DFT results

compound & system & theory & remark & result \\
\hline
near-interface Si dangling bond with three N back-bonds at Si$_{3}$N$_{4}$ on both polar faces of Al$_{0.25}$Ga$_{0.75}$N & 1.0 Å into the amorphous Si3N4 from interface 2, the N face, (000-1), of Al0.25Ga0.75N against Si3N4, total charge 0, reaction: Si• + HF → Si-F + H & HISS & one path at one site in one model; the released atom ends up bonded, not free; the start is hardly a minimum; not checked against measurements & relative energy of the initial state (zero: separated neutral dangling bond and HF gas molecule) -0.38 eV \\
threefold-coordinated Si atom with one dangling bond and three O neighbours, near the interface between SiO$_{2}$ and Si$_{0.75}$Ge$_{0.25}$(110) strained to the Si lattice & 4.3 Å into the amorphous SiO2 from interface 2, total charge 0, reaction: Si• + HF → Si-F + H & HSE06 & one path at one site in one model; not checked against measurements & relative energy of the initial state (zero: separated neutral dangling bond and HF gas molecule) 0.08 eV; energy of the transition state with respect to the neutral dangling bond plus free HF 0.88 eV; FS energy referenced to the separated reactants, neutral dangling bond and gas-phase HF -0.85 eV; reaction energy from isolated reactants to isolated products -0.96 eV \\